First-principles data

[PBEsol] FePt4(110) (space group #87), 8.7 Å thick film: density of states within about 0.2 eV of the Fermi level = 1.327 states/eV per atom, spin polarisation near the Fermi level = -8.03 %, largest spin moment on one atom = 3.165 μB
[PBEsol] Mo3Cr(110) (space group #123), 8.7 Å thick film: density of states within about 0.2 eV of the Fermi level = 0.978 states/eV per atom
[v2-sregTM] AgAl3(001) (space group #59), 11.1 Å thick film (remark: doubtful): density of states within about 0.2 eV of the Fermi level = 0.330 states/eV per atom
[PBEsol] LaRhNiSi2 (space group #129): density of states within about 0.2 eV of the Fermi level = 0.416 states/eV per atom
[LDA] Ni7Ge2Si (space group I4/mmm): density of states within about 0.2 eV of the Fermi level = 0.456 states/eV per atom
[HSEsol] MgSc2Fe(110) (space group #123), 6.6 Å thick film: density of states within about 0.2 eV of the Fermi level = 0.712 states/eV per atom
[PBEsol] Hf2ZrC2N(10-10) (space group #164), 5.6 Å thick film: density of states within about 0.2 eV of the Fermi level = 0.588 states/eV per atom
[SG4] Ti3GaO(110) (space group #63), 8.9 Å thick film: density of states within about 0.2 eV of the Fermi level = 1.030 states/eV per atom
[HISS] NbCu2(10-10) (space group #191), 11.0 Å thick film: density of states within about 0.2 eV of the Fermi level = 0.382 states/eV per atom
[PBEsol] Au2CuSn3 (space group Cmcm), (010) surface, 11.2 Å film: density of states within about 0.2 eV of the Fermi level = 0.478 states/eV per atom
[r2SCAN+D3(BJ)-ATM] Ag2Cu4Al (space group R3m): density of states within about 0.2 eV of the Fermi level = 0.287 states/eV per atom
[HSE06] Ti2RuAu (space group #123): density of states within about 0.2 eV of the Fermi level = 0.669 states/eV per atom, mean Fermi velocity = 4.296 10⁵ m/s
[PBEsol] AuCu2InSn4 (space group P-3m1), (10-10) surface, 11.3 Å film: density of states within about 0.2 eV of the Fermi level = 0.354 states/eV per atom
[r2SCAN] Ta2Mo2C3(010) (space group #12), 6.2 Å thick film: density of states within about 0.2 eV of the Fermi level = 0.602 states/eV per atom
[r2SCAN] SrMg4Ga2 (space group #65): density of states within about 0.2 eV of the Fermi level = 0.391 states/eV per atom
[PBEsol+D3(BJ)] Ca2Mg4Zn (space group #166): density of states within about 0.2 eV of the Fermi level = 0.538 states/eV per atom